Computed values

At the harmonic transition-state theory on rev-vdW-DF2 level, the reaction CCN* → C2* + N* on Al-terminated γ-TiAl(110) (remark: this method missed its lab check on barriers) shows a log10 of the forward rate constant in s⁻¹ (200 °C) of 7.7, a log10 of the forward rate constant in s⁻¹ (300 °C) of 8.7, a log10 of the forward rate constant in s⁻¹ (400 °C) of 9.4 and a log10 of the backward rate constant in s⁻¹ (300 °C, per site at unit coverages) of 1.3. At the harmonic transition-state theory on rev-vdW-DF2 level, the reaction Zn(C2H5)* → Zn* + C2H5* on Mo(110) (remark: this method missed its lab check on barriers) shows a log10 of the forward rate constant in s⁻¹ (200 °C) of 10.1, a log10 of the forward rate constant in s⁻¹ (300 °C) of 10.4, a log10 of the forward rate constant in s⁻¹ (400 °C) of 10.6 and a log10 of the backward rate constant in s⁻¹ (300 °C, per site at unit coverages) of 4.6. According to harmonic transition-state theory on RPBE//rev-vdW-DF2, the reaction between adsorbed acetylacetonate and adsorbed atomic oxygen forming CH₃C(O)CHC(CH₂)O* and OH* on Pt(111) (acac: acetylacetonate) (remark: the barrier may be too low, as DFT didn't follow the whole path) has a log10 of the forward rate constant in s⁻¹ (200 °C, per site at unit coverages) of 4.4, a log10 of the forward rate constant in s⁻¹ (300 °C, per site at unit coverages) of 5.9, a log10 of the forward rate constant in s⁻¹ (400 °C, per site at unit coverages) of 7.0 and a log10 of the backward rate constant in s⁻¹ (300 °C, per site at unit coverages) of 3.8. At the harmonic transition-state theory on RPBE//rev-vdW-DF2 level, the decomposition of surface-bound CH₂C(CH₂)O to surface-bound CH₂C(CH)O and hydrogen adatom on Ru(101̄5) shows a log10 of the forward rate constant in s⁻¹ (200 °C) of 3.9, a log10 of the forward rate constant in s⁻¹ (300 °C) of 5.5, a log10 of the forward rate constant in s⁻¹ (400 °C) of 6.6 and a log10 of the backward rate constant in s⁻¹ (300 °C, per site at unit coverages) of 4.2. According to harmonic transition-state theory on rev-vdW-DF2, the reaction tmeda* → CH3N(CH2)CH2CH2N(CH3)CH3* + H* on Al/Ni-terminated NiAl(110) (tmeda: tetramethylethylenediamine) (remark: this method missed its lab check on barriers) has a log10 of the forward rate constant in s⁻¹ (200 °C) of 0.7, a log10 of the forward rate constant in s⁻¹ (300 °C) of 2.9, a log10 of the forward rate constant in s⁻¹ (400 °C) of 4.4, a log10 of the backward rate constant in s⁻¹ (300 °C, per site at unit coverages) of 5.5 and a log10 of the reaction probability per collision from the gas (300 °C) of -4.1. According to harmonic transition-state theory on rev-vdW-DF2, the reaction CHCHCHCCCHO* + O* → CCHCHCCCHO* + OH* on the Rh(211) surface (remark: this method missed its lab check on barriers) has a log10 of the forward rate constant in s⁻¹ (200 °C, per site at unit coverages) of 0.8, a log10 of the forward rate constant in s⁻¹ (300 °C, per site at unit coverages) of 2.9, a log10 of the forward rate constant in s⁻¹ (400 °C, per site at unit coverages) of 4.3 and a log10 of the backward rate constant in s⁻¹ (300 °C, per site at unit coverages) of -1.7. According to harmonic transition-state theory on r²SCAN+rVV10//rev-vdW-DF2, the reaction CHCHCC(C)O* + O* → CCHCC(C)O* + OH* on the Ir(211) surface (remark: the same calculation in rev-vdW-DF2 missed its lab check on barriers) has a log10 of the forward rate constant in s⁻¹ (200 °C, per site at unit coverages) of -7.2, a log10 of the forward rate constant in s⁻¹ (300 °C, per site at unit coverages) of -3.7, a log10 of the forward rate constant in s⁻¹ (400 °C, per site at unit coverages) of -1.3 and a log10 of the backward rate constant in s⁻¹ (300 °C, per site at unit coverages) of -2.3. At the harmonic transition-state theory on optB88-vdW//rev-vdW-DF2 level, CH₃C(O)CHC(CH₂)O* dissociation into CH₃CCHC(CH₂)O* + O* on ScSi(010) (Sc/Si termination, c < a < b setting) (remark: the same calculation in rev-vdW-DF2 missed its lab check on barriers; the program warned about an electronic state; the surface itself rearranges) shows a log10 of the forward rate constant in s⁻¹ (200 °C) of -0.2, a log10 of the forward rate constant in s⁻¹ (300 °C) of 2.0, a log10 of the forward rate constant in s⁻¹ (400 °C) of 3.5 and a log10 of the backward rate constant in s⁻¹ (300 °C, per site at unit coverages) of 0.9. At the harmonic transition-state theory on RPBE//rev-vdW-DF2 level, the SiFCH₃* ⟶ CH₃* + SiF* dissociation on the mixed Ru/Si-terminated (110) facet of RuSi (CsCl type) shows a log10 of the forward rate constant in s⁻¹ (200 °C) of -0.2, a log10 of the forward rate constant in s⁻¹ (300 °C) of 2.1, a log10 of the forward rate constant in s⁻¹ (400 °C) of 3.6 and a log10 of the backward rate constant in s⁻¹ (300 °C, per site at unit coverages) of 9.0. According to harmonic transition-state theory on RPBE//rev-vdW-DF2, the reaction Rh(CH3C(O)CHC(CH2)O)* → Rh* + CH3C(O)CHC(CH2)O* on Si-terminated MnP-type RhSi(011) (axes b < a < c) has a log10 of the forward rate constant in s⁻¹ (200 °C) of 1.6, a log10 of the forward rate constant in s⁻¹ (300 °C) of 3.5, a log10 of the forward rate constant in s⁻¹ (400 °C) of 4.9 and a log10 of the backward rate constant in s⁻¹ (300 °C, per site at unit coverages) of 5.9. At the harmonic transition-state theory on rev-vdW-DF2 level, the surface reaction CH₃N_ads → CH₂N_ads + H_ads on CoSi(100), Co/Si termination (remark: this method missed its lab check on barriers) shows a log10 of the forward rate constant in s⁻¹ (200 °C) of 6.8, a log10 of the forward rate constant in s⁻¹ (300 °C) of 7.8, a log10 of the forward rate constant in s⁻¹ (400 °C) of 8.5 and a log10 of the backward rate constant in s⁻¹ (300 °C, per site at unit coverages) of 10.6. According to harmonic transition-state theory on r²SCAN+rVV10//rev-vdW-DF2, the decomposition of surface-bound AlCl₂ to surface-bound AlCl and chlorine adatom on Ni(111) (remark: the same calculation in rev-vdW-DF2 missed its lab check on barriers) has a log10 of the forward rate constant in s⁻¹ (200 °C) of 11.5, a log10 of the forward rate constant in s⁻¹ (300 °C) of 11.6, a log10 of the forward rate constant in s⁻¹ (400 °C) of 11.8 and a log10 of the backward rate constant in s⁻¹ (300 °C, per site at unit coverages) of 9.3. According to harmonic transition-state theory on RPBE//rev-vdW-DF2, the reaction Ni(iPr-amd)* + H* → Ni* + HiPr-amd* on Ni-terminated δ-Ni2Si(100) (axes b < a < c) (HiPr-amd: N,N'-diisopropylacetamidine, iPr-amd: N,N'-diisopropylacetamidinate) (remark: the saddle is only one stage's, and another may be higher; DFT didn't follow the whole path) has a log10 of the forward rate constant in s⁻¹ (200 °C, per site at unit coverages) of 6.6, a log10 of the forward rate constant in s⁻¹ (300 °C, per site at unit coverages) of 7.9, a log10 of the forward rate constant in s⁻¹ (400 °C, per site at unit coverages) of 8.8 and a log10 of the backward rate constant in s⁻¹ (300 °C, per site at unit coverages) of 5.2. At the harmonic transition-state theory on r²SCAN+rVV10//rev-vdW-DF2 level, the reaction CH2NH2* → CH2* + NH2* on Mo/Si-terminated tetragonal MoSi2(110) (remark: the same calculation in rev-vdW-DF2 missed its lab check on barriers) shows a log10 of the forward rate constant in s⁻¹ (200 °C) of 1.2, a log10 of the forward rate constant in s⁻¹ (300 °C) of 3.4, a log10 of the forward rate constant in s⁻¹ (400 °C) of 4.9 and a log10 of the backward rate constant in s⁻¹ (300 °C, per site at unit coverages) of -5.0. At the harmonic transition-state theory on RPBE//rev-vdW-DF2 level, dissociation of adsorbed SiIN(CH₃)₂ into SiN(CH₃)₂* and I* on Si-terminated Mo₃Si(110) shows a log10 of the forward rate constant in s⁻¹ (200 °C) of 12.9, a log10 of the forward rate constant in s⁻¹ (300 °C) of 13.1, a log10 of the forward rate constant in s⁻¹ (400 °C) of 13.1 and a log10 of the backward rate constant in s⁻¹ (300 °C, per site at unit coverages) of 13.0. At the harmonic transition-state theory on RPBE//rev-vdW-DF2 level, the surface reaction Al(CH₃CH(CH₂)CH₃)Br₂(ads) → AlBr₂(ads) + CH₃CH(CH₂)CH₃(ads) on Al₃Sc(111), Al/Sc-terminated shows a log10 of the forward rate constant in s⁻¹ (200 °C) of 1.0, a log10 of the forward rate constant in s⁻¹ (300 °C) of 3.0, a log10 of the forward rate constant in s⁻¹ (400 °C) of 4.3, a log10 of the backward rate constant in s⁻¹ (300 °C, per site at unit coverages) of 5.9 and a log10 of the reaction probability per collision from the gas (300 °C) of -8.6.